Simulation summary

delafossite CuO2Sc (R-3m), +1.5% isotropic strain within the (11-20) plane / GGA-PBEsol / total energy per atom referenced to zero strain: 5.583 meV/atom / ⟨σ_∥⟩ (tension positive): 4.893 GPa
SnSi2O6 (C222), +2.4% biaxial strain in the (001) plane / r²SCAN / total energy per atom referenced to zero strain: 5.255 meV/atom / ⟨σ_∥⟩ (tension positive): 2.304 GPa
PtS3Se3Sn2 (P3m1), uniaxially strained by +0.5% along [1-100] / r²SCAN+D3(BJ) / total energy per atom referenced to zero strain: 0.225 meV/atom / axial stress under uniaxial loading (tensile positive): 0.629 GPa
Ag2CdGeTe4 (I-42m), uniaxially strained by -3% along [100] / PET-OMAD-S (machine-learned potential) / total energy per atom referenced to zero strain: 2.299 meV/atom / axial stress under uniaxial loading (tensile positive): -0.731 GPa
NbCoCu4 (F-43m), -1.5% biaxial strain in the (001) plane / r²SCAN / total energy per atom referenced to zero strain: 6.066 meV/atom / ⟨σ_∥⟩ (tension positive): -5.417 GPa
Cu2ZnSnS4 (I-42m), +1.5% uniaxial strain along [110] / r²SCAN / total energy per atom referenced to zero strain: 1.208 meV/atom / axial stress under uniaxial loading (tensile positive): 1.364 GPa
Co3IrNi2Ru2 (Pmmm), -1.5% isotropic strain within the (001) plane / PET-OMat-S (machine-learned potential) / total energy per atom referenced to zero strain: 5.770 meV/atom / ⟨σ_∥⟩ (tension positive): -5.216 GPa
Cd3Hg2Te6Zn (Cm), +3% biaxial strain parallel to (001), zero out-of-plane strain / Stillinger-Weber (force field) / total energy per atom referenced to zero strain: 18.21 meV/atom / ⟨σ_∥⟩ (tension positive): 2.818 GPa
8H-silicon carbide (P63mc), -0.8% isotropic strain within the (11-20) plane / CHGNet 0.3.0 (machine-learned potential) / total energy per atom referenced to zero strain: 1.022 meV/atom / ⟨σ_∥⟩ (tension positive): -1.998 GPa
CaCuGe3Pd2Sr (P1), uniaxially strained by -1% along [001] / MACE-MPA-0 (machine-learned potential) / total energy per atom referenced to zero strain: 0.470 meV/atom / axial stress under uniaxial loading (tensile positive): -0.731 GPa
tellurium (P3121), +3.6% shear, axes [11-20] and [1-100] / GGA-PBEsol / total energy per atom referenced to zero strain: 2.635 meV/atom / shear stress σ_s: 0.730 GPa
diiron silicide (P-3m1), -0.5% isotropic strain within the (0001) plane / MACE-MPA-0 (machine-learned potential) / total energy per atom referenced to zero strain: 0.815 meV/atom / ⟨σ_∥⟩ (tension positive): -2.410 GPa